Relaxed structures from a DFT study of these cases:
- an O vacancy with added 2 H near the interface of orthorhombic Hf0.5Zr0.5O2(100) on amorphous SiO2
- an O vacancy near the interface of orthorhombic Hf0.5Zr0.5O2(100) on amorphous SiO2

They can include metastable forms and reference structures, such as a clean host or a free molecule. Learned potentials proposed many of the starting structures, and made any amorphous part.

A periodic cell (H2Hf25O173Si37Zr25, charge +4), relaxed in HSE06:
262
Lattice="11.3069 0 0 0.0483 11.343 0 0 0 25.8547" pbc="T T T"
O 11.144 10.248 0.028
O 2.852 5.979 0.063
O 6.695 1.061 0.222
O 0.319 6.752 0.242
O 4.939 7.644 0.2
O 7.246 8.836 0.229
O 9.266 1.887 0.285
O 2.406 10.886 0.327
O 4.842 4.087 0.403
Zr 2.389 1.8 0.896
Zr 9.095 4.098 0.906
Hf 1.079 4.951 0.861
Hf 3.516 9.242 0.932
Zr 11.246 8.559 1.123
Zr 4.607 5.823 1.205
Zr 6.785 10.655 1.247
Hf 8.19 7.366 1.33
Hf 10.426 0.584 1.395
Hf 5.88 2.758 1.363
O 8.749 10.735 1.741
O 4.202 1.595 1.781
O 10.891 3.715 1.822
O 6.549 6.178 1.837
O 1.822 8.431 1.814
O 0.881 1.079 2.44
O 7.662 3.312 2.436
O 1.996 3.372 2.43
O 5.276 10.078 2.381
O 9.856 7.918 2.502
O 3.155 5.568 2.563
O 8.855 5.596 2.561
O 4.111 7.913 2.651
O 11.001 10.203 2.659
O 6.429 1.014 2.789
O 0.666 6.169 2.895
O 7.446 8.678 2.934
O 5.268 4.032 3.006
O 2.961 10.746 3.007
O 9.764 1.619 3.095
Zr 2.352 7.308 3.511
Zr 4.522 0.475 3.554
Zr 0.22 2.839 3.552
Zr 7.035 5.098 3.587
Zr 9.219 9.694 3.636
Hf 3.399 4.066 3.924
Hf 10.262 6.309 3.947
Hf 5.607 8.584 3.912
Hf 1.212 10.882 3.931
Hf 7.924 1.809 3.997
O 3.516 1.991 4.474
O 10.336 4.269 4.505
O 5.819 6.52 4.457
O 1.258 8.8 4.477
O 8.104 11.099 4.52
O 0.506 1.283 5.024
O 2.759 5.811 5.035
O 9.568 8.106 5.016
O 5.059 10.344 5.006
O 7.29 3.571 5.058
O 1.659 3.554 5.181
O 8.445 5.849 5.21
O 10.697 10.393 5.253
O 4.005 8.07 5.352
O 6.253 1.296 5.453
O 6.975 8.825 5.641
O 9.182 2.057 5.742
O 4.686 4.261 5.712
O 0.169 6.563 5.671
O 2.479 11.099 5.691
Zr 2.307 1.8 6.194
Zr 9.101 4.1 6.226
Zr 4.614 6.278 6.179
Zr 0.052 8.658 6.18
Zr 6.88 10.833 6.227
Hf 1.34 5.154 6.513
Hf 8.143 7.458 6.537
Hf 10.361 0.654 6.557
Hf 3.655 9.694 6.583
Hf 5.892 2.894 6.663
O 10.932 4.026 7.14
O 1.893 8.579 7.096
O 4.1 1.894 7.218
O 6.412 6.349 7.156
O 8.668 10.91 7.185
O 0.804 1.203 7.612
O 3.107 5.716 7.61
O 9.891 8.023 7.619
O 5.399 10.304 7.64
O 7.635 3.517 7.727
O 1.976 3.447 7.843
O 8.803 5.765 7.84
O 11.033 10.273 7.85
O 4.182 8.145 8.126
O 6.421 1.334 8.171
O 0.742 6.302 8.295
O 7.527 8.651 8.34
O 3.025 10.931 8.293
O 9.771 1.828 8.415
O 5.278 4.141 8.492
Zr 2.357 7.476 8.751
Zr 4.619 0.683 8.889
Zr 0.148 2.957 8.856
Zr 7.001 5.308 8.856
Zr 9.234 9.809 8.878
Hf 3.389 4.117 9.103
Hf 10.213 6.546 9.14
Hf 1.188 10.99 9.119
Hf 5.747 8.833 9.3
Hf 7.974 1.956 9.359
O 1.34 8.919 9.707
O 10.45 4.522 9.82
O 5.734 6.696 9.799
O 8.249 11.294 9.894
O 3.677 2.168 10.009
O 0.643 1.38 10.193
O 2.962 5.896 10.243
O 9.714 8.242 10.248
O 5.283 10.633 10.246
O 1.664 3.7 10.444
O 7.404 3.816 10.395
O 8.477 6.088 10.41
O 10.768 10.537 10.457
O 2.414 11.118 10.925
O 6.498 1.521 11.011
O 0.27 6.705 11.046
O 7.141 8.991 10.983
O 9.338 2.345 11.101
O 4.274 8.479 11.122
Zr 9.209 4.39 11.42
Zr 4.595 6.575 11.445
Zr 2.258 1.79 11.491
Zr 0.215 8.833 11.461
O 4.759 4.33 11.595
Hf 1.386 5.255 11.684
Zr 6.965 10.914 11.654
Hf 10.253 0.648 11.809
Hf 8.318 7.613 11.894
Hf 6.332 3.126 12.121
H 3.969 3.982 12.137
Hf 3.417 10.013 12.239
O 6.438 6.383 12.294
O 1.909 8.821 12.423
O 8.538 0.071 12.581
O 11.001 4.245 12.553
O 0.528 1.865 12.723
O 2.786 3.464 12.836
O 2.769 6.233 12.841
O 9.947 8.393 12.86
O 3.297 0.728 13.023
O 8.961 5.894 12.973
O 11.057 10.543 13.077
O 5.411 10.784 13.126
O 7.907 3.749 13.248
O 5.462 2.13 13.545
Si 0.074 3.114 13.683
O 7.324 8.226 13.652
Si 6.362 6.994 13.838
Si 4.708 0.757 13.869
O 4.75 7.217 13.99
Si 10.399 9.427 14.068
Si 8.253 5.068 14.2
Si 3.338 6.471 14.368
Si 2.671 3.706 14.474
O 1.093 4.027 14.548
O 2.972 9.798 14.527
O 10.379 2.367 14.672
O 6.888 5.774 14.751
O 0.376 8.724 14.759
O 3.547 4.983 14.937
O 9.241 9.658 15.147
H 3.427 10.399 15.145
O 2.896 2.44 15.397
O 9.223 4.939 15.446
O 2.484 7.376 15.352
Si 1.846 8.865 15.366
O 4.549 0.594 15.49
O 0.232 0.263 15.936
Si 10.764 1.68 16.121
Si 4.04 1.889 16.408
O 9.545 7.392 16.429
O 5.093 3.106 16.516
Si 9.176 8.965 16.643
O 9.35 1.363 16.786
Si 9.56 5.824 16.802
O 1.701 9.582 16.794
O 0.348 2.706 16.998
Si 0.444 10.557 17.194
O 10.95 5.198 17.303
O 7.488 3.054 17.405
O 7.73 9.132 17.373
O 10.398 9.69 17.423
Si 6.012 3.546 17.785
O 3.511 1.499 17.876
Si 8.656 2.148 18.017
O 8.544 5.53 17.977
Si 11.132 3.788 18.104
O 6.032 5.128 18.14
O 0.685 0.114 18.492
O 9.777 3.107 18.695
Si 7.032 8.87 18.858
O 8.031 1.024 18.956
O 5.477 2.702 19.042
Si 7.305 5.774 18.96
O 5.42 8.972 19.122
O 7.327 7.343 19.232
O 0.826 4.123 19.306
Si 4.152 1.841 19.361
O 1.246 6.786 19.593
O 0.7 9.352 19.858
O 7.724 9.905 19.868
Si 0.303 10.897 19.962
O 4.561 0.469 20.071
O 10.043 11.035 20.124
Si 8.483 11.3 20.094
Si 1.195 5.329 20.312
O 3.249 2.643 20.44
O 7.467 5.009 20.362
O 3.094 8.537 20.395
Si 1.532 8.133 20.458
Si 4.685 8.701 20.572
O 2.666 5.104 20.915
O 0.958 0.38 21.128
O 5.095 4.3 21.222
O 5.27 7.386 21.317
Si 3.573 3.899 21.443
O 8.046 0.634 21.473
O 0.183 5.421 21.583
O 5.033 9.881 21.629
Si 4.629 0.1 21.655
Si 6.616 4.543 21.657
O 0.923 7.901 21.948
O 7.267 3.16 22.16
O 3.229 0.329 22.377
O 5.689 1.036 22.438
Si 7.207 1.578 22.428
Si 1.665 0.594 22.543
Si 0.402 6.566 22.717
O 6.547 5.693 22.807
Si 5.519 6.949 22.852
O 3.347 3.668 23.037
O 1.386 2.075 23.136
O 4.128 6.632 23.611
O 10.369 6.685 23.613
O 1.601 6.23 23.741
O 6.205 8.154 23.725
O 1.168 10.875 23.653
O 7.978 1.367 23.837
Si 2.487 2.811 24.096
Si 2.824 6.906 24.553
O 3.288 1.711 24.959
O 2.675 8.433 25.083
Si 10.165 6.401 25.201
Si 5.881 8.654 25.198
Si 1.088 11.072 25.226
Si 7.871 1.895 25.309
O 1.835 3.536 25.463
O 10.654 4.759 25.494
O 5.204 10.077 25.594
O 7.389 3.395 25.676
O 0.553 1.193 25.771
O 8.62 5.863 25.791
O 9.656 7.944 25.8

A periodic cell (H2Hf25O173Si37Zr25, charge +4), relaxed in HSE06:
262
Lattice="11.3069 0 0 0.0483 11.343 0 0 0 25.8547" pbc="T T T"
O 11.147 10.248 0.029
O 2.853 5.981 0.065
O 6.697 1.067 0.207
O 0.324 6.756 0.242
O 4.941 7.645 0.199
O 7.249 8.839 0.232
O 9.269 1.892 0.292
O 2.41 10.889 0.326
O 4.845 4.096 0.399
Zr 2.391 1.802 0.899
Zr 9.096 4.104 0.91
Hf 1.08 4.955 0.865
Hf 3.52 9.243 0.929
Zr 11.25 8.56 1.127
Zr 4.608 5.828 1.211
Zr 6.786 10.665 1.241
Hf 8.194 7.37 1.334
Hf 10.429 0.584 1.395
Hf 5.883 2.765 1.356
O 8.749 10.738 1.741
O 4.205 1.603 1.78
O 10.892 3.723 1.827
O 6.551 6.182 1.838
O 1.827 8.438 1.817
O 0.883 1.083 2.438
O 7.66 3.32 2.432
O 1.996 3.377 2.435
O 5.282 10.085 2.381
O 9.858 7.923 2.504
O 3.155 5.574 2.57
O 8.856 5.601 2.565
O 4.117 7.917 2.646
O 11.001 10.207 2.659
O 6.436 1.019 2.772
O 0.668 6.178 2.898
O 7.449 8.675 2.94
O 5.266 4.037 3.004
O 2.967 10.756 3.014
O 9.767 1.623 3.093
Zr 2.359 7.316 3.516
Zr 4.534 0.487 3.556
Zr 0.223 2.841 3.555
Zr 7.031 5.106 3.589
Zr 9.218 9.698 3.639
Hf 3.398 4.07 3.931
Hf 5.61 8.59 3.911
Hf 1.215 10.885 3.93
Hf 7.924 1.814 3.987
Hf 10.265 6.311 3.951
O 3.51 1.996 4.472
O 10.338 4.269 4.51
O 5.817 6.528 4.462
O 1.253 8.802 4.477
O 8.097 11.105 4.518
O 0.504 1.286 5.022
O 2.754 5.815 5.045
O 9.564 8.107 5.016
O 5.055 10.348 5.009
O 7.29 3.574 5.052
O 1.662 3.555 5.2
O 8.444 5.85 5.212
O 10.693 10.394 5.248
O 3.99 8.075 5.335
O 6.231 1.303 5.416
O 6.969 8.835 5.648
O 9.177 2.058 5.74
O 4.683 4.27 5.709
O 0.169 6.561 5.678
O 2.471 11.101 5.695
Zr 2.308 1.8 6.202
Zr 9.103 4.101 6.225
Zr 4.598 6.291 6.186
Zr 0.049 8.657 6.179
Zr 6.87 10.855 6.227
Hf 10.36 0.655 6.549
Hf 1.343 5.154 6.534
Hf 8.132 7.46 6.535
Hf 5.884 2.897 6.643
Hf 3.652 9.696 6.577
O 6.407 6.338 7.149
O 1.89 8.59 7.095
O 4.104 1.874 7.206
O 10.934 4.026 7.154
O 8.664 10.906 7.173
O 0.802 1.205 7.607
O 3.11 5.712 7.626
O 9.878 8.026 7.617
O 5.397 10.294 7.645
O 7.627 3.511 7.713
O 8.801 5.758 7.842
O 11.024 10.272 7.839
O 1.98 3.452 7.893
O 6.44 1.302 8.11
O 4.185 8.125 8.091
O 0.734 6.319 8.297
O 7.514 8.633 8.35
O 3.028 10.928 8.296
O 9.772 1.83 8.408
O 5.273 4.112 8.487
Zr 6.99 5.303 8.845
Zr 2.359 7.481 8.751
Zr 4.643 0.673 8.875
Zr 0.146 2.959 8.871
Zr 9.218 9.808 8.866
Hf 10.202 6.558 9.14
Hf 1.184 10.98 9.098
Hf 3.403 4.117 9.165
Hf 7.967 1.954 9.329
Hf 5.725 8.809 9.307
O 1.313 8.916 9.696
O 5.713 6.671 9.787
O 10.486 4.542 9.852
O 8.22 11.291 9.871
O 3.662 2.13 9.999
O 0.645 1.367 10.183
O 2.896 5.914 10.24
O 9.69 8.255 10.247
O 5.233 10.608 10.258
O 7.414 3.804 10.364
O 8.465 6.088 10.407
O 10.745 10.551 10.444
O 1.68 3.676 10.517
O 6.445 1.527 10.932
O 2.377 11.077 10.926
O 0.222 6.738 11.035
O 7.118 8.997 10.987
O 9.348 2.347 11.078
O 4.235 8.424 11.076
Zr 9.181 4.39 11.42
Zr 4.58 6.499 11.439
Zr 2.261 1.733 11.47
O 4.706 4.332 11.5
Zr 0.201 8.859 11.455
Zr 6.948 10.933 11.625
Hf 1.321 5.293 11.656
Hf 10.246 0.657 11.8
Hf 8.303 7.62 11.891
Hf 6.244 3.158 12.036
Hf 3.426 9.968 12.208
O 6.429 6.389 12.281
H 3.735 3.837 12.386
O 1.9 8.794 12.414
O 8.525 0.085 12.554
O 10.971 4.257 12.566
O 0.553 1.883 12.711
O 2.933 3.404 12.905
O 2.716 6.171 12.861
O 9.935 8.402 12.856
O 3.295 0.69 13.006
O 8.938 5.898 12.972
O 11.048 10.551 13.071
O 5.413 10.755 13.11
O 7.832 3.771 13.198
O 5.466 2.103 13.492
Si 0.076 3.118 13.668
O 7.302 8.23 13.65
Si 4.716 0.736 13.84
Si 6.335 7.002 13.822
O 4.712 7.208 13.941
Si 10.388 9.433 14.063
Si 8.201 5.063 14.178
Si 3.311 6.464 14.366
Si 2.71 3.701 14.547
O 1.139 4.019 14.488
O 2.972 9.778 14.514
O 10.394 2.37 14.665
O 6.845 5.78 14.741
O 0.367 8.732 14.754
O 3.563 4.994 14.979
O 9.231 9.663 15.143
H 3.432 10.383 15.123
O 9.169 4.921 15.43
O 2.463 7.37 15.352
Si 1.838 8.865 15.359
O 4.554 0.585 15.464
O 2.883 2.431 15.463
O 0.231 0.257 15.93
Si 10.772 1.677 16.114
Si 4.061 1.852 16.423
O 9.521 7.383 16.404
O 5.105 3.078 16.519
Si 9.166 8.958 16.634
O 9.355 1.364 16.773
Si 9.534 5.812 16.776
O 1.698 9.581 16.789
O 0.357 2.707 16.985
Si 0.435 10.55 17.19
O 10.933 5.187 17.258
O 7.496 3.046 17.408
O 7.723 9.128 17.37
O 10.392 9.675 17.415
Si 6.02 3.534 17.787
O 3.551 1.448 17.891
Si 8.667 2.139 18.012
O 8.543 5.526 17.976
Si 11.13 3.793 18.084
O 6.032 5.117 18.134
O 0.666 0.114 18.485
O 9.786 3.101 18.687
O 8.052 1.007 18.947
Si 7.033 8.867 18.859
O 5.491 2.695 19.049
Si 7.302 5.767 18.956
O 5.423 8.982 19.136
O 7.316 7.336 19.224
O 0.823 4.144 19.282
Si 4.176 1.823 19.376
O 1.257 6.793 19.591
O 0.712 9.356 19.85
O 7.741 9.892 19.867
Si 0.308 10.898 19.963
O 4.601 0.467 20.103
Si 8.49 11.291 20.097
O 10.051 11.031 20.154
Si 1.196 5.334 20.304
O 3.257 2.631 20.437
O 7.465 5.003 20.359
O 3.101 8.543 20.409
Si 1.539 8.138 20.461
Si 4.692 8.703 20.586
O 2.665 5.093 20.904
O 0.979 0.38 21.12
O 5.094 4.297 21.219
O 5.276 7.383 21.321
Si 3.573 3.892 21.44
O 8.029 0.631 21.465
O 0.186 5.426 21.576
Si 4.644 0.094 21.687
Si 6.614 4.539 21.655
O 5.041 9.873 21.654
O 0.921 7.906 21.947
O 7.263 3.155 22.157
O 3.236 0.327 22.389
Si 7.212 1.575 22.438
Si 1.671 0.594 22.544
O 5.697 1.025 22.484
Si 0.404 6.569 22.716
O 6.549 5.686 22.807
Si 5.524 6.944 22.856
O 3.346 3.666 23.034
O 1.388 2.075 23.136
O 4.131 6.63 23.613
O 10.372 6.685 23.613
O 1.605 6.232 23.737
O 6.214 8.146 23.729
O 1.167 10.876 23.652
O 8.008 1.375 23.834
Si 2.487 2.812 24.098
Si 2.827 6.906 24.554
O 3.29 1.714 24.961
O 2.678 8.434 25.083
Si 10.169 6.405 25.203
Si 5.886 8.653 25.199
Si 1.09 11.073 25.227
Si 7.88 1.901 25.306
O 1.836 3.538 25.464
O 10.657 4.763 25.496
O 5.208 10.077 25.59
O 7.395 3.4 25.671
O 0.554 1.194 25.77
O 8.623 5.867 25.794
O 9.661 7.947 25.802

A periodic cell (H2Hf25O173Si37Zr25, charge +2), relaxed in HSE06:
262
Lattice="11.3069 0 0 0.0483 11.343 0 0 0 25.8547" pbc="T T T"
O 9.693 7.963 0.017
O 2.88 5.989 0.137
O 11.2 10.245 0.061
O 6.756 1.049 0.192
O 4.962 7.641 0.22
O 9.32 1.875 0.295
O 0.352 6.764 0.309
O 7.275 8.829 0.26
O 4.896 4.105 0.431
O 2.457 10.906 0.371
Zr 2.428 1.812 0.949
Zr 9.131 4.1 0.948
Hf 1.101 4.962 0.945
Hf 3.562 9.267 1.022
Zr 11.301 8.572 1.187
Zr 4.651 5.835 1.266
Zr 6.843 10.668 1.276
Hf 10.471 0.585 1.435
Hf 5.928 2.759 1.374
Hf 8.235 7.372 1.393
O 4.254 1.589 1.798
O 8.799 10.727 1.766
O 10.929 3.695 1.853
O 6.592 6.18 1.875
O 1.868 8.442 1.888
O 7.706 3.306 2.444
O 5.337 10.074 2.415
O 0.94 1.069 2.465
O 2.038 3.377 2.473
O 3.231 5.564 2.647
O 8.902 5.589 2.587
O 4.171 7.901 2.645
O 9.918 7.908 2.555
O 11.041 10.207 2.695
O 6.491 1.003 2.77
O 0.729 6.135 2.931
O 5.316 4 3.035
O 7.503 8.668 2.964
O 3.028 10.731 3.04
O 9.81 1.611 3.116
Zr 4.601 0.483 3.601
Zr 0.277 2.825 3.607
Zr 7.072 5.089 3.638
Zr 2.439 7.308 3.587
Zr 9.276 9.676 3.702
Hf 5.661 8.572 3.944
Hf 7.969 1.796 4.021
Hf 3.454 4.052 4.004
Hf 10.325 6.281 3.996
Hf 1.268 10.863 3.97
O 3.552 1.967 4.499
O 10.381 4.234 4.531
O 5.847 6.516 4.48
O 1.285 8.778 4.507
O 8.137 11.086 4.553
O 0.544 1.262 5.036
O 9.608 8.074 5.046
O 5.094 10.329 5.041
O 7.329 3.541 5.066
O 2.79 5.794 5.11
O 8.496 5.806 5.206
O 1.718 3.524 5.253
O 3.969 8.067 5.255
O 10.738 10.359 5.278
O 6.244 1.273 5.393
O 4.712 4.24 5.743
O 0.22 6.518 5.712
O 7.001 8.81 5.656
O 2.5 11.072 5.722
O 9.216 2.018 5.757
Zr 4.601 6.322 6.247
Zr 0.112 8.612 6.242
Zr 2.348 1.771 6.272
Zr 9.139 4.066 6.268
Zr 6.895 10.851 6.273
Hf 8.171 7.413 6.549
Hf 10.403 0.619 6.587
Hf 1.398 5.119 6.626
Hf 3.679 9.664 6.59
Hf 5.879 2.855 6.673
O 6.458 6.238 7.105
O 1.952 8.56 7.14
O 4.156 1.736 7.243
O 10.982 3.984 7.176
O 8.696 10.865 7.217
O 0.853 1.133 7.599
O 9.933 7.954 7.627
O 7.646 3.427 7.708
O 3.174 5.648 7.693
O 5.438 10.219 7.686
O 8.827 5.684 7.815
O 4.3 7.965 7.847
O 11.058 10.216 7.837
O 2.025 3.397 7.977
O 6.52 1.153 8.062
O 0.809 6.278 8.332
O 7.563 8.553 8.277
O 9.809 1.782 8.418
O 3.1 10.824 8.368
O 5.28 3.974 8.483
Zr 6.987 5.235 8.844
Zr 2.522 7.424 8.843
Zr 0.194 2.903 8.929
Zr 9.263 9.73 8.873
Zr 4.738 0.601 8.979
Hf 10.269 6.428 9.139
Hf 1.236 10.854 9.127
Hf 5.743 8.678 9.215
Hf 7.994 1.896 9.325
Hf 3.446 4.047 9.331
O 5.719 6.589 9.683
O 1.304 8.806 9.68
O 10.382 4.397 9.834
O 3.634 2.006 10.03
O 8.44 11.293 10.025
O 0.65 1.246 10.104
O 9.691 8.154 10.205
O 2.809 5.826 10.289
O 5.116 10.389 10.339
O 7.366 3.7 10.351
O 8.45 5.992 10.361
O 10.795 10.381 10.401
O 3.926 8.187 10.506
O 6.315 1.355 10.735
O 1.663 3.567 10.673
O 7.177 9.023 10.769
O 0.122 6.61 10.993
O 2.389 10.967 11.07
O 9.205 2.282 11.153
O 4.682 4.282 11.252
Zr 2.182 1.64 11.49
Zr 9.104 4.337 11.472
Zr 4.507 6.421 11.464
Zr 0.215 8.699 11.461
Hf 10.009 0.465 11.655
Hf 8.332 7.604 11.739
Zr 6.838 10.81 11.728
Hf 6.091 3.049 11.898
Hf 1.294 5.31 11.88
Hf 3.542 9.582 12.033
O 6.444 6.581 12.109
O 1.946 8.47 12.313
O 10.869 4.099 12.536
O 0.297 1.578 12.582
O 8.436 11.327 12.651
O 9.909 8.29 12.842
O 3.085 5.887 12.921
O 8.836 5.935 12.952
O 10.947 10.445 12.992
O 3.302 1.208 13.117
O 7.411 4.015 13.15
O 4.664 7.955 13.089
O 5.12 10.691 13.056
O 7.266 8.652 13.288
O 5.851 1.754 13.365
Si 0.217 2.934 13.432
O 1.791 3.455 13.425
Si 6.175 7.515 13.473
O 0.811 6.114 13.694
Si 4.69 0.757 13.834
H 4.226 3.625 14.009
Si 10.297 9.366 14.021
Si 7.825 5.329 14.089
O 2.604 10.104 14.244
Si 2.259 6.3 14.33
H 2.307 11.019 14.335
O 6.591 6.345 14.546
Si 2.917 3.662 14.656
O 10.877 2.67 14.833
O 0.274 8.784 14.808
O 2.613 7.658 15.114
O 9.151 9.624 15.123
Si 1.798 9.033 15.238
O 2.651 5.088 15.342
O 8.639 5.063 15.444
O 4.566 0.746 15.464
O 2.669 2.45 15.682
O 0.283 0.328 15.975
Si 10.935 1.792 16.192
O 9.467 7.397 16.443
Si 3.969 1.884 16.483
O 9.4 1.572 16.609
O 4.928 3.202 16.589
Si 9.143 8.977 16.634
Si 9.339 5.813 16.721
O 1.711 9.637 16.735
O 10.73 5.053 17.04
Si 0.449 10.564 17.189
O 0.426 2.674 17.274
O 7.39 3.063 17.325
O 7.718 9.168 17.416
O 10.377 9.724 17.389
Si 5.953 3.604 17.788
Si 8.607 2.182 17.879
O 3.597 1.401 17.973
Si 10.995 3.849 18.11
O 8.537 5.587 18.078
O 6.015 5.179 18.161
O 0.693 0.073 18.521
O 8.046 0.949 18.73
O 9.644 3.138 18.684
Si 7.022 8.926 18.899
Si 7.266 5.824 19.012
O 5.492 2.77 19.083
O 5.414 9.071 19.19
O 0.6 4.345 19.315
O 7.266 7.393 19.292
Si 4.212 1.853 19.426
O 1.245 6.9 19.675
O 7.752 9.953 19.902
Si 8.404 0.051 20.02
O 0.574 9.392 20.002
Si 0.268 10.958 20.006
O 4.713 0.547 20.196
O 10.02 11.207 20.169
O 7.413 5.053 20.413
Si 1.12 5.436 20.358
O 3.061 8.699 20.433
O 3.251 2.649 20.463
Si 1.518 8.234 20.555
Si 4.662 8.787 20.624
O 2.584 5.087 20.905
O 0.964 0.426 21.162
O 5.033 4.377 21.248
O 7.923 0.855 21.302
O 5.195 7.441 21.352
Si 3.522 3.922 21.462
Si 6.55 4.608 21.703
O 0.151 5.527 21.654
O 5.033 9.921 21.723
Si 4.672 0.148 21.769
O 0.992 7.963 22.068
O 7.175 3.24 22.262
O 3.237 0.403 22.401
Si 7.201 1.65 22.464
Si 1.669 0.634 22.583
O 5.721 1.028 22.623
O 6.504 5.765 22.838
Si 0.424 6.632 22.812
Si 5.476 7.017 22.889
O 3.313 3.697 23.058
O 1.37 2.106 23.185
O 4.102 6.68 23.655
O 10.386 6.75 23.69
O 6.19 8.21 23.746
O 1.209 10.895 23.688
O 8.085 1.407 23.803
O 1.609 6.242 23.826
Si 2.482 2.836 24.146
Si 2.828 6.933 24.644
O 3.303 1.731 24.978
O 2.672 8.457 25.166
Si 5.902 8.666 25.245
Si 7.938 1.893 25.303
Si 10.196 6.423 25.274
Si 1.141 11.078 25.27
O 1.86 3.554 25.519
O 10.692 4.78 25.541
O 5.23 10.088 25.645
O 7.447 3.389 25.677
O 0.598 1.199 25.803
O 8.653 5.873 25.833
